Simulation summary

monoclinic CdCu2PbS2Se2 [C2, No. 5], shear strain of +2.4% between the [010] and [100] directions; PET-MAD-S 1.6 (machine-learned potential); E_strain 1.155 meV per atom; shear stress 0.636 GPa
L21 AlCu2Mn; HSE06; calculated band gap 0.00 eV [experiment: band gap 0 eV (Heusler, metallic, no gap)]
orthorhombic CoNiRuW [Pmmm, No. 47], +1% isotropic strain within the (001) plane; r2SCAN+rVV10; cell volume per atom 12.5 Å³/atom
ZrSi2Ge [I4/mmm], on the lattice of ZrGa2Ge; PBEsol; calculated band gap 0.00 eV